First-principles data

harmonic transition-state theory on optB88-vdW//rev-vdW-DF2 run on transfer of one hydrogen atom from (CH3)2NNH2* to the surface, leaving CH3N(CH2)NH2*, on Rh(111) initially covered with 1.9 Cp rings/nm², periodic surface cell of 1.57 square nanometres (remark: the same calculation in rev-vdW-DF2 missed its lab check on clean surfaces' barriers; may be too fast, as any rise to the separated fragments isn't counted) finished: log10 of the forward rate constant in s⁻¹ (200 °C) = 5.1, log10 of the forward rate constant in s⁻¹ (300 °C) = 6.4, log10 of the forward rate constant in s⁻¹ (400 °C) = 7.4
harmonic transition-state theory on rev-vdW-DF2 run on reaction Ir(CH2CHCHCH2)(Cp)* → Ir(Cp)* + CH2CHCHCH2* on Ir(211) precovered with 1.6 (Cp) per nm², periodic surface cell of 1.82 square nanometres (remark: this method missed its lab check on clean surfaces' barriers; the barrier may be too high, as the path starts above the reactants' lowest state; may be too fast, as any rise to the separated fragments isn't counted) finished: log10 of the forward rate constant in s⁻¹ (200 °C) = 4.5, log10 of the forward rate constant in s⁻¹ (300 °C) = 5.9, log10 of the forward rate constant in s⁻¹ (400 °C) = 6.9, log10 of the reaction probability per collision from the gas (300 °C, if the layer doesn't block it) = 0.0
harmonic transition-state theory on rev-vdW-DF2 run on the reaction MoH2(EtCp)2* → MoH2(cyclo[C(CHCH3)CHCHCHCH])(EtCp)* + H* on Mo(110) precovered with 9.1 NH per nm², 1.75 nm² cell (remark: this method missed its lab check on clean surfaces' barriers; the layer rearranges into a higher form than its reference, and a lower one may exist; an adsorbate's ring lies on the surface, and has nearly left its metal; the layer has a lower arrangement that the search missed; may be too fast, as any rise to the separated fragments isn't counted) finished: log10 of the forward rate constant in s⁻¹ (200 °C) = 8.2, log10 of the forward rate constant in s⁻¹ (300 °C) = 8.9, log10 of the forward rate constant in s⁻¹ (400 °C) = 9.4
harmonic transition-state theory on r²SCAN+rVV10//rev-vdW-DF2 run on CH3CH(CH3)OH(a) → CH3C(CH3)OH(a) + H(a) on Ru(0001) precovered with 1.3 hexafluoroacetylacetonato ligands/nm², 1.59 nm² cell, hfac: hexafluoroacetylacetonate (remark: the same calculation in rev-vdW-DF2 missed its lab check on clean surfaces' barriers; may be too fast, as any rise to the separated fragments isn't counted) finished: log10 of the forward rate constant in s⁻¹ (200 °C) = 5.1, log10 of the forward rate constant in s⁻¹ (300 °C) = 6.4, log10 of the forward rate constant in s⁻¹ (400 °C) = 7.4